First-principles data

ordered W0.875Mo0.125 [Im-3m], neutral vacant Mo site (Va_Mo), 32-atom simulation cell
functional: r2SCAN meta-GGA
density of electronic states g(E) within roughly 0.4 eV on either side of the Fermi level: 0.441 states/eV per atom

Sn3F8 [P21/c]
functional: HSE06 hybrid DFT
calculated largest energy gap near the Fermi level: 4.467 eV
calculated HOMO-LUMO energy gap ΔE_HL: 4.467 eV

FrNa2SbS4 [I-42m], (100) surface, 11.0 Å film
functional: r2SCAN meta-GGA
VBM depth below vacuum: 6.0 eV

Sc4N2Se3 [C2/m], (010) surface, 5.5-Å-thick slab
functional: HSEsol
calculated minimum direct band gap: 1.468 eV